Calculated properties

* amorphous HfO₂ surface bearing 6.7 OH groups per nm², reaction C3H9OSi* + H2O → C3H10OSi + OH* at a full inhibitor layer of (diethylamino)trimethylsilane (bound by SiMe3(NEt2) + H* → SiC3H9* + C4H11N; 2.5 per nm²), supercell area 1.19 nm², p_gas = 10 Pa: transition-state theory on optB88-vdW//r2SCAN+rVV10 (remark: r2SCAN+rVV10 missed its lab check on layers' densities and losses; one patch of a glass that a learned potential made; the loss may only thin the layer) common logarithm of the net per-site reaction rate in s⁻¹ at 150 °C, competition from other reactions ignored 0.1, common logarithm of the net per-site reaction rate in s⁻¹ at 250 °C, competition from other reactions ignored 0.2, common logarithm of the net per-site reaction rate in s⁻¹ at 350 °C, competition from other reactions ignored 0.3, common logarithm of the net per-site reaction rate in s⁻¹ at 450 °C, competition from other reactions ignored 0.4
* bare Ru(0001), reaction [C5H14NSi]* + HfI4 → I* + [C5H14NSi]HfI3* at a full inhibitor layer of (dimethylamino)trimethylsilane (bound by SiMe3(NMe2) → SiC5H14N* + ½ H2; 1.9 per nm²), 1.57 nm² cell, gas at 10 Pa: transition-state theory on rev-vdW-DF2//r2SCAN+rVV10 (remark: not checked against measurements; an unconfirmed saddle; the product can fall back, so it assumes a further step that takes 1 s; with estimated vibrations) common logarithm of the net per-site reaction rate in s⁻¹ at 150 °C, competition from other reactions ignored -7.4, common logarithm of the net per-site reaction rate in s⁻¹ at 250 °C, competition from other reactions ignored -8.7, common logarithm of the net per-site reaction rate in s⁻¹ at 350 °C, competition from other reactions ignored -9.6